Computed values

antipolar Pbca-Hf0.5Zr0.5O2 with 3.12% of the host cations replaced by germanium and 3.12% by titanium, cell and ions relaxed to zero stress, single Hf15Zr15GeTiO64 SQS cell by r2SCAN+rVV10 -> effective coordination number of Ge 5.8, average first-shell bond length of Ge 1.952 Å, effective coordination number of Hf 6.8, average first-shell bond length of Hf 2.133 Å, effective coordination number of Zr 6.8, average first-shell bond length of Zr 2.144 Å
tetragonal (P42/nmc) Hf0.75Zr0.25O2 doped with 6.25 at.% Ge (cation basis), cell and ions relaxed to zero stress, single Hf23Zr7Ge2O64 SQS cell by r2SCAN+rVV10 -> effective coordination number of Ge 4.0, average first-shell bond length of Ge 1.793 Å, effective coordination number of Hf 6.4, average first-shell bond length of Hf 2.125 Å, effective coordination number of Zr 6.7, average first-shell bond length of Zr 2.144 Å